According to r2SCAN, Ba$_3$HfO$_5$ [P4/ncc] has a formation enthalpy of -3.2 eV/atom.
At the r2SCAN level, Ge3MoN4 [P-3m1] shows a theoretical bandgap of 0.0 eV.
According to r2SCAN, HfMn$_2$B$_4$ [Immm] has a theoretical density of 8.53 g/cm3, an energy relative to the most stable decomposition products of 97 meV/atom, a cohesive energy of 6.00 eV/atom and a D(E$_F$) of 0.27 per eV per atom.
According to PBEsol+DMFT at 600 K with a fixed double counting, FeCoPd$_4$Be$_6$ [P4/mmm] (double counting: fixed, bands: pbesol, kelvin: 600) has a magnetic-ion share of the DMFT DOS at the gap edge where that share is smaller (0 if gapless or if a wide band sets the gap) of 0.00 %.